DFT results

compound; space group; system; method; result
tetragonal Ti5Si2Sb; I4/mcm; species: N2 O2; r²SCAN; "energy given off on taking up N2 6.89 eV per molecule; mass that the first step takes up as N2 1.7 %; energy given off on taking up O2 10.77 eV per molecule; mass that the first step takes up as O2 1.9 %"
LaMgGeSi; I41/amd; species: N2; r²SCAN; "energy given off on taking up N2 4.68 eV per molecule; mass that the first step takes up as N2 3.8 %"
tetragonal La8Ge5Bi; I-4; species: N2 O2; r²SCAN; "energy given off on taking up N2 5.28 eV per molecule; mass that the first step takes up as N2 0.6 %; energy given off on taking up O2 11.75 eV per molecule; mass that the first step takes up as O2 0.7 %"
CrB-type yttrium monosilicide; Cmcm; species: N2 O2; r²SCAN; "energy given off on taking up N2 4.63 eV per molecule; mass that the first step takes up as N2 4.8 %; energy given off on taking up O2 10.78 eV per molecule; mass that the first step takes up as O2 8.2 %"